First-principles data

According to r²SCAN+U, a (110)-oriented LaMoO₄ surface (C2/c, monoclinic) (top layer La, then O) has a surface formation energy of 1.0 J m⁻².
According to r²SCAN+rVV10 with HSE06 band edges, substitutional N on the Te site (NTe) in ordered Mg₀.₅Zn₀.₅Te (P-4m2, tetragonal) (remark: further charges may be stable) has an acceptor ionization energy (1-/0) of 0.25 eV and a (1-/0) acceptor level below the conduction band of 2.30 eV.
At the r²SCAN+rVV10 with HSE06 band edges level, antisite O on the Br sublattice (OBr) in NaBr·2H₂O (P2₁/c, monoclinic) (in the growth regime where the defect forms most readily) (remark: further charges may be stable) shows an E_f(q = +1, E_F = E_VBM) of 0.74 eV, an E_f(q = 0, E_F = E_VBM) of 2.64 eV and an E_f(q = -1, E_F = E_VBM) of 4.44 eV.
At the r²SCAN with HSE06 band edges level, a vacant F site (VF) in scheelite-type CaZnF₄ shows an emission bandwidth at 300 K for hole capture by a center of charge -1 of 0.91 eV.
According to HSE06 hybrid DFT, substitutional N on the O site (NO) in periclase (MgO) (remark: N_O(+4) may not be converged) has a (3+/4+) transition level above the valence band of 0.21 eV and a (3+/4+) transition level below the conduction band of 6.33 eV.
At the r²SCAN+rVV10 with HSE06 band edges level, a vacant Te site (VTe) in CsTeSe₃ (P2₁/c, monoclinic) (in the growth regime where the defect forms most readily) (remark: further charges may be stable; From another starting structure this defect rearranged the whole cell, so a lower form exists, its energies are upper limits, and its levels may be wrong) shows a formation energy with the Fermi level at midgap of 0.49 eV.
At the r²SCAN+rVV10 level, a (110)-oriented ordered Mg₀.₁₂₅Cd₀.₈₇₅Te surface (F-43m, cubic) (top layer half a plane of Cd₄Te₄, then MgCd₃Te₄, from the bulk band edges) shows an electron affinity (EA) of 4.4 eV.
At the r²SCAN+rVV10 with HSE06 band edges level, a vacant Te site (VTe) in CaAl₂Te₄ (P4/nbm, tetragonal) (in the growth regime where the defect forms most readily) shows a formation energy with the Fermi level at midgap of 2.02 eV.